| Crystal | System | Functional | Remark | Vertical level above valence band of GaN (charge +1 to 0) [eV] | Relaxation energy after the vertical transition (charge +1 to 0) [eV] | Vertical level above valence band of GaN (charge 0 to +1) [eV] | Relaxation energy after the vertical transition (charge 0 to +1) [eV] | Mass-weighted displacement ΔQ between the charge states (+1/0) [amu^½ Å] |
|---|---|---|---|---|---|---|---|---|
| O-vacancy defect near the interface between Al2O3 and GaN(0001) | 4.7 Å into amorphous Al2O3 from interface 2 (N face, (000-1), of GaN), site bonded to 3 Al | HSE06 | one site in one model; this method missed its lab check; includes rebonding | 3.98 | 1.06 | 1.32 | 1.60 | 3.3 |